Calculated properties

We ran DFT-r2SCAN on orthorhombic BCo₂O₅Sc [Pbam] and found that its crystallographic density D_x is 4.65 g/cc, its energy relative to the most stable decomposition products is 53 meV/atom and its cohesion energy is 6.06 eV/atom.
We ran DFT-HSE06 on trigonal BC₅Cu₆N₂ [P3m1] and found that its calculated band gap is 0.00 eV.
When orthorhombic LiO₄TlZn₂ [Pmn2₁] is calculated with r2SCAN+rVV10, the V/N is 12.5 Å³/atom.
We ran DFT-HSE06 on SrCa2Al6C6 [P-3m1] and found that its calculated band gap is 1.24 eV.
When stannite copper cadmium germanium selenide is calculated with r2SCAN+rVV10, the magnetization M is 0.00 Bohr magnetons per atom.
We ran DFT-r2SCAN on Pt2Pb2Te [P63mc] and found that its crystallographic density D_x is 12.74 g/cc, its cohesion energy is 4.09 eV/atom and its density of states at the Fermi level is 0.463 per eV per atom.
We ran DFT-r2SCAN on rhombohedral B₂HfO₆Pb [R3̄] and found that its modulus of rigidity (G) is 50 GPa and its Young's modulus of elasticity is 130 GPa.
When orthorhombic Mo₂Te₆W [Cmcm] (start: r²SCAN) is calculated with G0W0 from r2SCAN, the minimum direct band gap E_g (G0W0 on r2SCAN) is 1.26 eV and the difference between the direct and fundamental band gaps (G0W0 from r2SCAN) is 0.15 eV.
When the tetragonal Hf₂Ir₂La(104) surface [I4/mmm] is calculated with DFT-r2SCAN, the surface energy σ is 1.65 J m-2.
When BaAu2GeSe4 [I222] is calculated with an optimally tuned hybrid (PBE-based, with a spin-orbit correction), the calculated energy difference ΔE_g between the smallest direct and fundamental band gaps using the optimally tuned (OT) hybrid is 0.00 eV.
We ran r2SCAN+rVV10 on EuAg16Hg7Ge8Te16Se16 [P2] and found that its crystallographic density D_x is 6.50 g/cc, its energy relative to the most stable decomposition products is 48 meV/atom and its cohesion energy is 2.92 eV/atom.
We ran DFT-r2SCAN on rhombohedral Al₄B₁₂Co₂₆LiNi₁₄Pr [R3m] and found that its ΔE_f is -0.24 eV/atom.
We ran r2SCAN+rVV10 on tetragonal LiO₂Tl [I4₁/amd] and found that its bulk modulus K is 93 GPa.
When the (001) surface of Ni2Pt9CuZn3Al [P4/mmm] is calculated with DFT-r2SCAN, the surface energy σ is 1.81 J m-2.
We ran DFT-r2SCAN on hexagonal Al₃CsSi₇Th₄ [P6̄m2] and found that its ΔE_f is -0.43 eV/atom.
When Nb2Ni5Cu [Pm] is calculated with DFT-r2SCAN, the ΔE_f is -0.23 eV/atom.
We ran DFT-r2SCAN on tetragonal CrO₆Y₂ [P4₂/nnm] and found that its calculated band gap is 2.58 eV.
When ZrCuGe [Pnma] is calculated with DFT-PBEsol, the V/N is 15.8 Å³/atom.
We ran DFT-r2SCAN on Ba8Bi2O11 [P-1] and found that its modulus of rigidity (G) is 23 GPa and its Young's modulus of elasticity is 60 GPa.
We ran DFT-HSE06 on HfAl4C4 [P-3m1] and found that its calculated band gap is 0.48 eV.
When 3R-cuprous thiocyanate is calculated with DFT-r2SCAN (remark: no self-trapped carrier was found), the self-trapping energy E_ST of a hole is 0.00 eV.
When orthorhombic Be₃Br₃PS₂Si [I2₁2₁2₁] is calculated with r2SCAN+rVV10, the V/N is 19.6 Å³/atom.
We ran DFT-r2SCAN on hexagonal AlN₂Ta [P6₃/mmc] and found that its calculated smallest valence-to-conduction band separation at the same k-point is 1.72 eV.
We ran DFT-r2SCAN on rhombohedral Au₂NiO₂ [R3̄m] and found that its crystallographic density D_x is 12.62 g/cc, its cohesion energy is 4.01 eV/atom and its density of states at the Fermi level is 0.35 per eV per atom.